Calculated properties

Mg3HfNi4 in P4/mmm / DFT-r2SCAN / V/N 14.5 Å^3/atom
orthorhombic SnGa3Ni2La2 in Cmmm, Sn-119 Moessbauer spectrometry / DFT-r2SCAN / isomeric shift of Sn referred to CaSnO3 or SnO2 1.69 mm/s / QS(Sn) -1.47 mm/s / electric field gradient V_zz at Sn 17.1 ×10²¹ V/m² / tin electric field gradient (EFG) asymmetry parameter 0.47
monoclinic CsTeS2 in P2/c / r2SCAN+rVV10 / distance to the convex hull 66 meV atom⁻¹ / cohesive energy per atom 2.99 eV atom⁻¹ / D_calc 3.68 g/cm³ / E_form (SOC) -0.625 eV atom⁻¹
orthorhombic TlVO9S2 in P212121 / DFT-r2SCAN / electron effective mass 2.70 m0
triclinic C15H12Cl2N2 in P-1 / DFT-HSE06 / theoretical energy gap 4.01 eV
monoclinic Nb2TaTe6 in C2/m / r2SCAN+rVV10 / Bader volume averaged over Ta sites 15.6 Å3 / Bader volume averaged over Nb sites 15.7 Å3 / Bader volume averaged over Te sites 33.0 Å3
tetragonal BiSr2Cs2As in P4mm / r2SCAN shifted to the HSE06 gap with spin–orbit coupling / static refractive index n(0) 2.53 / high-frequency dielectric constant 6.42 / refractive index n (λ = 589 nm) 3.17 / Δn (long-wavelength limit) 0.031 / double refraction for 589 nm light 0.200 / direct absorption edge (α = 1 μm⁻¹) 1.61 eV
rhombohedral Ir3Cu3S8 in R-3m / DFT-r2SCAN / ε″ (interband, 0.5 eV) 44 / ε″ (interband, 0.75 eV) 14 / ε″ (interband, 1 eV) 11 / ε″ (interband, 1.25 eV) 11 / ε″ (interband, 1.5 eV) 9.5 / ε″ (interband, 2 eV) 7.3